cubic Mn2FeGe (F-43m), (110)-oriented surface, 8.0 Å film | GGA-PBEsol (remark: doubtful) | density of states within about 0.2 eV of the Fermi level: 1.026 states/eV per atom | spin polarisation near the Fermi level: 8.38 % | largest spin moment on one atom: 2.735 μB
monoclinic Zr4S5SeTe2 (Pm), atomically thin sheet, 1 layer | DFT-LDA | density of states within about 0.2 eV of the Fermi level: 0.172 states/eV per atom
FePt8, (100) film, about 8 Å thick ({110} on the underlying cubic axes) | SCAN+rVV10 | density of states within about 0.2 eV of the Fermi level: 0.972 states/eV per atom | spin polarisation near the Fermi level: -8.61 % | largest spin moment on one atom: 3.506 μB
tetragonal YRh4Ge2 (P4_2/mnm), (001)-oriented surface, 9.6 Å film | HSE06 hybrid DFT | density of states within about 0.2 eV of the Fermi level: 0.669 states/eV per atom
Ti6Bi2N, thin (0001)-oriented layer, about 14 Å thick (on the ordered crystal's own axes), with Sb for the outermost Bi | GGA-PBEsol | density of states within about 0.2 eV of the Fermi level: 1.247 states/eV per atom | spin polarisation near the Fermi level: -2.02 % | largest spin moment on one atom: 0.229 μB
orthorhombic Sc2Pt2Ga (Immm), (100)-oriented surface, 4.2 Å film | HISS+SOC | density of states within about 0.2 eV of the Fermi level: 0.524 states/eV per atom
cubic CaAg2In (Fm-3m), (110)-oriented surface, 4.9 Å film | r2SCAN meta-GGA | density of states within about 0.2 eV of the Fermi level: 0.487 states/eV per atom
rhombohedral Ir2CoAl4 (R-3m), (0001)-oriented surface, 13.3 Å film | GGA-PBEsol | density of states within about 0.2 eV of the Fermi level: 0.513 states/eV per atom
V4Mo, thin (0001)-oriented layer, about 9 Å thick ({111} on the underlying cubic axes) | GGA-PBEsol | density of states within about 0.2 eV of the Fermi level: 1.514 states/eV per atom
tetragonal CaLaYAg (P4mm) | GGA-PBEsol | density of states within about 0.2 eV of the Fermi level: 1.243 states/eV per atom | shear modulus (Hill average): 15.77 GPa | Young's modulus (Hill average): 41.00 GPa | elastic constant C11: 62.24 GPa | elastic constant C12: 18.17 GPa | elastic constant C13: 29.72 GPa
Pt2B, (010) film, about 8 Å thick, with Pd for the outermost Pt | TM (remark: doubtful) | density of states within about 0.2 eV of the Fermi level: 0.345 states/eV per atom
Mo2RuCu (P4mm) | DFT-LDA | density of states within about 0.2 eV of the Fermi level: 1.050 states/eV per atom | mean Fermi velocity: 2.531 10⁵ m/s
orthorhombic Ag3Sn | WC | density of states within about 0.2 eV of the Fermi level: 0.267 states/eV per atom
trigonal Ni7Cu2 (P-31m), (11-20)-oriented surface, 4.3 Å film | r2SCAN meta-GGA | density of states within about 0.2 eV of the Fermi level: 0.947 states/eV per atom | spin polarisation near the Fermi level: -67.60 % | largest spin moment on one atom: 0.886 μB
Hf4ZrC5 (I4/mmm), (110) surface, 6.9 Å film | r2SCAN meta-GGA | density of states within about 0.2 eV of the Fermi level: 0.142 states/eV per atom
tetragonal PtGaAl4 (I4_1/amd), (110)-oriented surface, 8.4 Å film | HSE06 hybrid DFT (remark: doubtful) | density of states within about 0.2 eV of the Fermi level: 0.323 states/eV per atom
cubic LaScAgGa (F-43m), (110)-oriented surface, 7.6 Å film | HSE06 hybrid DFT | density of states within about 0.2 eV of the Fermi level: 0.662 states/eV per atom
hexagonal Ti4InGeC2 (P-6m2) | HSE06 hybrid DFT | density of states within about 0.2 eV of the Fermi level: 0.320 states/eV per atom
rhombohedral YCo2Zn (R3m), (11-20)-oriented surface, 6.0 Å film | HISS | density of states within about 0.2 eV of the Fermi level: 0.439 states/eV per atom | spin polarisation near the Fermi level: -0.52 % | largest spin moment on one atom: 1.973 μB
AuIn8Bi2, (100) film, about 8 Å thick (on the ordered crystal's own axes), with Sn for the outermost In | PBEsol+D3(BJ) (remark: doubtful) | density of states within about 0.2 eV of the Fermi level: 0.703 states/eV per atom
monoclinic AuSn3Sb (P2_1/c), (010)-oriented surface, 4.5 Å film | GGA-PBEsol (remark: doubtful) | density of states within about 0.2 eV of the Fermi level: 0.231 states/eV per atom
trigonal PdAuNiSn2 (P3m1), (11-20)-oriented surface, 6.6 Å film | r2SCAN meta-GGA (remark: doubtful) | density of states within about 0.2 eV of the Fermi level: 0.434 states/eV per atom
cubic Mg3Gd (Fm-3m), (110)-oriented surface, 7.7 Å film | PBEsol+U (remark: not the ground state; doubtful) | density of states within about 0.2 eV of the Fermi level: 0.800 states/eV per atom
monoclinic Rb2NbF2Br4 (C2/m) | WC (remark: doubtful: a missing or small moment may come from starting with too little spin, or none) | density of states within about 0.2 eV of the Fermi level: 0.481 states/eV per atom